DFT results

HSE06 predicts that an O vacancy with added NH near the interface of amorphous HfO2 on amorphous In2O3 (a-In2O3 side of interface 1, d = 1.3 Å) (remark: one site in one model; shallow levels aren't counted; the passivant doesn't stay bonded at the defect; includes a wider rearrangement of the stack) has a stable charge with the Fermi level at the VBM of amorphous In2O3 of 4 e and a stable charge with the Fermi level at the CBM of amorphous In2O3 of 0.00 e.